glaserite-type K1.5Na0.5SeO4 (P-3m1) by DFT (r2SCAN) => shortest Se–O distance 1.63 angstrom, shortest Na–O distance 2.35 angstrom, shortest K–O distance 2.56 angstrom
TaSbO5 (C2/c) by DFT (r2SCAN) => root-mean-square displacement of Ta along one axis at 298 K 0.062 angstrom, root-mean-square displacement of Sb along one axis at 298 K 0.049 angstrom, root-mean-square displacement of O along one axis at 298 K 0.083 angstrom
wurtz-kesterite ZnLi2GeSe4 by DFT (r2SCAN) => phonon contribution to the Helmholtz free energy (T = 50 K) 35 meV atom⁻¹, phonon contribution to the Helmholtz free energy (T = 100 K) 31 meV atom⁻¹, phonon contribution to the Helmholtz free energy (T = 200 K) 11 meV atom⁻¹, phonon contribution to the Helmholtz free energy (T = 298 K) -18 meV atom⁻¹, phonon contribution to the Helmholtz free energy (T = 600 K) -150 meV atom⁻¹, phonon contribution to the Helmholtz free energy (T = 1000 K) -384 meV atom⁻¹
Cu3AsSeS3 (Cm), conduction electrons by r2SCAN + spin-orbit coupling (remark: The undoped crystal's own electrons and holes change the coefficient by 10 μV/K or more up to 10²⁰ per cm³ at 300 K, up to 10²⁰ at 600 K and up to 10²¹ at 900 K, and the second set's often at heavier doping and lower temperature too. Those values, of which some even have their sign reversed, hang on the overlap, and on giving electrons and holes the same relaxation time. r2SCAN can close a real gap. HSE06 gives these bands a gap of 0.39 eV) => Seebeck coefficient (1e+18 cm⁻³ doping, 300 K) 34 μV K⁻¹, Seebeck coefficient (1e+19 cm⁻³ doping, 300 K) 31 μV K⁻¹, Seebeck coefficient (1e+20 cm⁻³ doping, 300 K) 6 μV K⁻¹, Seebeck coefficient (1e+21 cm⁻³ doping, 300 K) -28 μV K⁻¹